DFT results

Crystal; System; Theory; Remark; Isotropic ⁶⁹Ga hyperfine coupling a [MHz]; Axial ⁶⁹Ga hyperfine coupling b (A∥ = a + 2b) [MHz]
alpha-GaN; Fe–H defect pair (Fe_Ga–H_i), charge +1, spin 5/2, about C3v symmetry, nucleus: Ga with 4 N at 1.94 to 1.95 Å, 3.32 Å from the atom with the most spin, mean of 6 alike; r2SCAN on HSE06 geometries; "the isotropic part lacks core polarization; in a test radical the isotropic part was over 25% off the all-electron value"; 10.1; 1.38